Q: What does MACE-MPA-0 (machine-learned potential) give for the (010) surface of monoclinic Y3Cu4Zn2 in C2/m (8.5 Å film)?
A: The surface energy is 1.10 J/m2.

Q: What does PBEsol give for the (100) surface of tetragonal GaMoO4F in P4/nmm (13.6 Å film)?
A: The surface energy is 0.41 J/m2.

Task: estimate the r2SCAN+rVV10 result for the (010) surface of monoclinic Mn2Ta2O7 in C2/m (8.9 Å film) (remark: not the ground state; doubtful: it includes the strain energy of another functional's geometry).
Answer: surface energy 0.82 J/m2

Task: estimate the LDA result for the (100) surface of Zr2ZnAl in I4/mmm (4.3 Å film) (remark: doubtful: it includes the strain energy of another functional's geometry).
Answer: surface energy 1.98 J/m2

Task: estimate the PET-OMAD-S (machine-learned potential) result for the (001) surface of monoclinic V2Mo5 in C2/m (20.4 Å film).
Answer: surface energy 3.43 J/m2

Q: What does LDA give for the (110) surface of Heusler UNi2Sn (4.5 Å film) (remark: doubtful: it includes the strain energy of another functional's geometry)?
A: The surface energy is 1.67 J/m2.

Task: estimate the HSE06 result for the (001) surface of orthorhombic WMoIrAg in Pmma (9.8 Å film) (remark: doubtful: it includes the strain energy of another functional's geometry).
Answer: surface energy 3.10 J/m2

Q: What does r2SCAN+SOC give for the (100) surface of tetragonal Pt4PdCu4 in I4/mmm (8.0 Å film) (remark: doubtful: it includes the strain energy of another functional's geometry)?
A: The surface energy is 2.21 J/m2.